With DFT (r2SCAN), we obtain for a Ga atom (neighbours O at 1.81, 1.84 and 1.96 Å; nearest metal Ga at 2.98 Å; 1.98 Å from the defect) with the most spin in its sphere at an O vacancy (charge +1; the missing O was bonded to 1 In, 2 Ga and 1 Zn; nearest metals Ga at 2.0 Å, In at 2.4 Å, Ga at 2.5 Å, Ga at 2.8 Å and Zn at 2.9 Å) in amorphous InGaZnO4 (remark: a learned potential made the glass; it may ionize in a larger cell; this form is never the stable one in HSE06) a l = 0 component of the spin population in the atom's PAW augmentation sphere of 0.116 electrons, a p component of the local spin magnetization in the PAW sphere of 0.098 electrons and an on-site d spin population (PAW sphere) of 0.004 electrons.